HSE06 ΔSCF on r²SCAN+rVV10 geometries run on Si(100)-2×1 surface saturated with H–Si–Si–OH dimers, all oriented the same way within a row, C atom (in a molecule with no bond to the surface; bonded to 3 H and C; one of 2 alike) of intact adsorbed iPrOH, 0.85 nm⁻² coverage (remark: not checked against measurements) finished: core-level C 1s binding-energy shift (relative to C bonded to 3 H and C in gaseous iPrOH) = -1.36 eV
HSE run on N vacancy with added O near the interface of SiO2 on the polar faces of GaN, 1.3 Å from the SiO2/Ga-face GaN(0001) interface (interface 1), on the GaN side (remark: one site in one model; this method missed its lab check) finished: isotropic hyperfine coupling constant A_iso of the 69Ga nucleus with the most spin density, charge state 0 = 4398.0 MHz
RPBE//r²SCAN+rVV10 run on a-InGaZnO4 with 6.9 OH/nm², etch step *In + *OH + HF(g) + NH3(g) → *In-F + H2O(g) + NH3(g) (HF turning OH into H2O, with NH3 as the proton's relay, with its F going to In), cell area 1.16 nm² (remark: not checked against measurements; a barrierless path may exist; a higher saddle may lie on the way; one patch of a glass that a learned potential made; the saddle covers only a later part of the step; the surface is metastable, as it has a lower form) finished: activation barrier relative to the initial state = 0.05 eV, saddle-point energy relative to the separated reactants = -0.88 eV
r²SCAN ΔSCF run on TaN(001)/amorphous Al2O3/TaN(001) with an excess of 4.8 O atoms nm⁻², Ta atom (bonded to 1 O at 2.02 Å and 5 N at 2.14 to 2.34 Å; bonded to the added O; 4.3 Å into the electrode from the electrode's outer plane) at interstitial O (3.3 Å into the electrode from the electrode's outer plane) in a stack (remark: atoms' shifts narrowly missed their lab check; one small model of the interface; the stack has a lower, rebuilt form; includes a wider rearrangement of the stack) finished: Ta 4f BE shift vs. the same atom without the defect = 0.08 eV
rev-vdW-DF2 run on NCCN/Ru(10-15) adsorption system (remark: this method missed its lab check) finished: reaction energy to form it from the gases NH3, CH4 and H2 = 3.41 eV
B2GP-PLYP-D3(BJ)//ωB97X-D3(BJ) run on gaseous SbH2(SiMe3), name: dihydrido(trimethylsilyl)antimony (remark: not checked against measurements; the ion is at best metastable) finished: EA_ad = -0.55 eV, vertical detachment energy (VDE) of the anion = 0.86 eV
r²SCAN run on amorphous In-Ga-Zn oxide (In:Ga:Zn = 1:1:4), In atom (bonded to 5 O; 3.87 Å from the defect) at interstitial H (charge +1; as a hydroxyl; nearest metals Ga at 2.5 Å, Zn at 2.5 Å, Zn at 2.5 Å, Zn at 2.6 Å and Zn at 2.9 Å) (remark: not checked against measurements; a learned potential made the glass; without the cell's charged background, about 0.2 eV higher per unit of positive charge; with the core hole its sign may differ) finished: initial-state chemical shift of the In 1s binding energy from its mean in the defect-free film = -0.39 eV, initial-state indium 1s core-electron binding energy minus that of the same atom without the defect = 0.03 eV
ωB97M-V//ωB97X-D3(BJ) run on gas-phase ion-pair formation e⁻ + Ni(EtCp)2 → Ni(EtCp)⁺ + EtCp⁻ + e⁻ (remark: not checked against measurements; a ground state's spin is unsure) finished: thermochemical reaction threshold ΔE(0 K) = 8.46 eV